First-principles data

When Sb_Zr (site 1 of 2) in Zr3GeO8 (space group Cmmm, #65) (1 in every 12 substituted) is calculated with DFT-PBEsol, the cell length a is 6.704 Å, the lattice parameter b is 6.735 Å, the c is 6.325 Å, the mean distance between the dopant and its 6 nearest neighbours is 2.077 Å and the relative change in mean atomic volume is 0.187 %.
When Ti2GeSi3 (space group C2) is calculated with DFT-PBEsol, the cell length a is 4.815 Å, the lattice parameter b is 8.270 Å and the c is 4.911 Å.
We ran rev-vdW-DF2 on Bi substituting for Te (next to 3 Ti) in WTiTe4 (space group P-6m2) (25% Bi) and found that its cell length a is 3.528 Å, its c is 14.63 Å, its mean distance between the dopant and its 3 nearest neighbours is 3.057 Å and its relative change in mean atomic volume is 0.408 %.
When Si substituting for Ga in In3GaSe3S (space group P3m1) (1 in 4) is calculated with r²SCAN+D3(BJ), the cell length a is 3.927 Å, the c is 16.51 Å, the mean distance between the dopant and its 4 nearest neighbours is 2.439 Å and the relative change in mean atomic volume is 0.010 %.
When O_N in Zn3Ti3N (space group Fd-3m, #227) (1 in every 4 substituted) is calculated with DFT-PBEsol, the cell length a is 11.34 Å, the mean distance between the dopant and its 6 nearest neighbours is 2.127 Å and the relative change in mean atomic volume is 0.081 %.
We ran DFT-PBE on Ir3WO8 (space group Immm, #71) and found that its cell length a is 6.329 Å, its lattice parameter b is 6.481 Å and its c is 6.553 Å.
We ran DFT (r2SCAN) on IrSi2 (space group Fm-3m, #225) and found that its cell length a is 5.680 Å.
We ran DFT (LDA) on GaAlAsSb (space group R3m) and found that its cell length a is 4.140 Å, its c is 20.33 Å, its density is 4.843 g/cc, its mean nearest-neighbour (NN) spacing is 2.487 Å and its shortest interatomic distance is 2.438 Å.
We ran DFT-PBE on ZnAu (space group P6_3/mmc, #194) and found that its cell length a is 4.033 Å, its c is 5.454 Å, its density is 11.34 g/cc, its mean nearest-neighbour (NN) spacing is 2.698 Å and its shortest interatomic distance is 2.698 Å.
When Cu_Hf in HfO2 (space group P4_2/nmc, #137) (1 in every 8 substituted) is calculated with DFT-PBEsol, the cell length a is 3.561 Å, the c is 5.035 Å, the mean distance between the dopant and its 8 nearest neighbours is 2.220 Å and the relative change in mean atomic volume is -1.373 %.
When Mo substituting for Nb in rock-salt NbC (space group Fm-3m) (1 in 16) is calculated with DFT (r2SCAN), the cell length a is 4.473 Å, the mean distance between the dopant and its 6 nearest neighbours is 2.232 Å and the relative change in mean atomic volume is -0.519 %.
When Ba_Y (site 1 of 2) in NbTaY2O8 (space group C2, #5) (1 in every 4 substituted) is calculated with DFT-PBEsol, the cell length a is 7.117 Å, the lattice parameter b is 11.11 Å, the c is 5.102 Å, the mean distance between the dopant and its 8 nearest neighbours is 2.577 Å and the relative change in mean atomic volume is 5.879 %.
We ran DFT-PBEsol on a thin (100)-oriented layer of FeCeSi (approximately 8 Å thick, indexed in the unit cell of the ordered structure) and found that its cell length a is 3.992 Å, its lattice parameter b is 6.568 Å, its mean nearest-neighbour (NN) spacing is 2.390 Å and its distance between the outermost atomic planes is 6.241 Å.
We ran DFT-PBE on In_Cd (next to 1 Se and 3 Te) in Cd5SSe2Te2 (space group R3m, #160) (20% In-doped) and found that its cell length a is 4.482 Å, its c is 56.12 Å, its mean distance between the dopant and its 4 nearest neighbours is 2.893 Å and its relative change in mean atomic volume is 3.245 %.
When Zn substituting for Al (site 2 of 4) in Nb3Al8 (space group C2/m) (1 in 24) is calculated with DFT-PBE, the cell length a is 9.529 Å, the lattice parameter b is 3.834 Å, the c is 10.04 Å, the mean distance between the dopant and its 12 nearest neighbours is 2.840 Å and the relative change in mean atomic volume is -0.031 %.
We ran DFT-PBE on Co3NiSi8 (space group Fmmm) and found that its cell length a is 7.585 Å, its lattice parameter b is 7.604 Å and its c is 10.73 Å.